{"formula": "amorphous indium-gallium oxide (1:2 In:Ga)", "case": "O atom (of a hydroxyl; neighbours Ga at 1.85 Å (which has 4 O), In at 2.15 Å (6 O); H at 0.974 Å; 0.97 Å from the defect) at interstitial H (charge +1; as a hydroxyl; nearest metals Ga at 2.4 Å, In at 2.6 Å, In at 2.7 Å, In at 3.0 Å and Ga at 3.1 Å), 1 eV broadening, energy scale calibrated to ZnO's measured peak", "xc": "r2SCAN with half a core hole", "remark": "not checked against measurements; a learned potential made the glass", "peak cross-section of the O K-edge absorption (the only peak) [Mb]": 1.61}
{"formula": "amorphous multicomponent oxide with In, Ga and Zn cations in a mole ratio of 1:4:1", "case": "O atom (neighbours Ga at 1.83 Å (which has 4 O), Ga at 1.87 Å (5 O), Ga at 2.26 Å (6 O)), defect-free, quenched sample 8, 1 eV broadening, energy scale calibrated to ZnO's measured peak", "xc": "r2SCAN with a full core hole", "remark": "not checked against measurements; a learned potential made the glass", "peak cross-section of the O K-edge absorption (1st of 3 peaks) [Mb]": 1.52, "peak cross-section of the O K-edge absorption (2nd of 3 peaks) [Mb]": 0.58, "peak cross-section of the O K-edge absorption (3rd of 3 peaks) [Mb]": 0.41}
{"formula": "amorphous multicomponent oxide with In, Ga and Zn cations in a mole ratio of 1:3:6", "case": "O atom (neighbours Ga at 1.81 Å (which has 4 O), Zn at 1.92 Å (4 O), Zn at 1.97 Å (4 O)), defect-free, quenched sample 8, 1 eV broadening, energy scale calibrated to ZnO's measured peak", "xc": "r2SCAN with a full core hole", "remark": "not checked against measurements; a learned potential made the glass", "peak cross-section of the O K-edge absorption (1st of 4 peaks) [Mb]": 0.98, "peak cross-section of the O K-edge absorption (2nd of 4 peaks) [Mb]": 1.14, "peak cross-section of the O K-edge absorption (3rd of 4 peaks) [Mb]": 0.40, "peak cross-section of the O K-edge absorption (4th of 4 peaks) [Mb]": 0.40}
{"formula": "amorphous multicomponent oxide with In, Ga and Zn cations in a mole ratio of 1:1:2", "case": "O atom (neighbours Zn at 1.86 Å (which has 4 O), Zn at 1.99 Å (4 O), Zn at 2.01 Å (4 O), Zn at 2.18 Å (5 O)), defect-free, quenched sample 6, 1 eV broadening, energy scale calibrated to ZnO's measured peak", "xc": "r2SCAN with a full core hole", "remark": "not checked against measurements; a learned potential made the glass", "peak cross-section of the O K-edge absorption (1st of 3 peaks) [Mb]": 1.07, "peak cross-section of the O K-edge absorption (2nd of 3 peaks) [Mb]": 0.59, "peak cross-section of the O K-edge absorption (3rd of 3 peaks) [Mb]": 0.49}
{"formula": "amorphous In2O3", "case": "O atom (neighbours In at 2.07 Å (which has 6 O), In at 2.16 Å (6 O), In at 2.19 Å (6 O), In at 2.28 Å (7 O)), defect-free, quenched sample 6, 1 eV broadening, energy scale calibrated to ZnO's measured peak", "xc": "r2SCAN with half a core hole", "remark": "not checked against measurements; a learned potential made the glass", "peak cross-section of the O K-edge absorption (1st of 2 peaks) [Mb]": 1.46, "peak cross-section of the O K-edge absorption (2nd of 2 peaks) [Mb]": 1.05}
{"formula": "amorphous multicomponent oxide with In, Ga and Zn cations in a mole ratio of 3:2:1", "case": "O atom (neighbours Zn at 2.05 Å (which has 5 O), Ga at 2.09 Å (5 O), In at 2.23 Å (6 O), In at 2.26 Å (6 O)), defect-free, quenched sample 1, 1 eV broadening, energy scale calibrated to ZnO's measured peak", "xc": "LAK with a full core hole on r2SCAN geometries", "remark": "not checked against measurements; a learned potential made the glass", "peak cross-section of the O K-edge absorption (1st of 3 peaks) [Mb]": 1.02, "peak cross-section of the O K-edge absorption (2nd of 3 peaks) [Mb]": 0.79, "peak cross-section of the O K-edge absorption (3rd of 3 peaks) [Mb]": 0.38}
{"formula": "amorphous In-Ga oxide (In:Ga = 1:5)", "case": "O atom (neighbours Ga at 1.86 Å (which has 4 O), Ga at 1.89 Å (4 O), Ga at 1.95 Å (5 O)), defect-free, quenched sample 7, 1 eV broadening, energy scale calibrated to ZnO's measured peak", "xc": "LAK with a full core hole on r2SCAN geometries", "remark": "not checked against measurements; a learned potential made the glass", "peak cross-section of the O K-edge absorption (1st of 3 peaks) [Mb]": 1.40, "peak cross-section of the O K-edge absorption (2nd of 3 peaks) [Mb]": 1.08, "peak cross-section of the O K-edge absorption (3rd of 3 peaks) [Mb]": 0.62}
{"formula": "amorphous gallium-zinc oxide (1:1 Ga:Zn)", "case": "O atom (neighbours Ga at 1.90 Å (which has 4 O), Zn at 1.99 Å (4 O), Zn at 2.15 Å (5 O), Zn at 2.21 Å (4 O); 2.55 Å from the defect) at an O vacancy (charge 0; the missing O was bonded to 2 Ga and 1 Zn; nearest metals Zn at 1.5 Å, Ga at 1.6 Å, Ga at 2.5 Å, Zn at 3.0 Å and Ga at 3.3 Å), 1 eV broadening, energy scale calibrated to ZnO's measured peak", "xc": "LAK with a full core hole on r2SCAN geometries", "remark": "not checked against measurements; a learned potential made the glass", "peak cross-section of the O K-edge absorption (1st of 3 peaks) [Mb]": 1.12, "peak cross-section of the O K-edge absorption (2nd of 3 peaks) [Mb]": 1.06, "peak cross-section of the O K-edge absorption (3rd of 3 peaks) [Mb]": 0.46}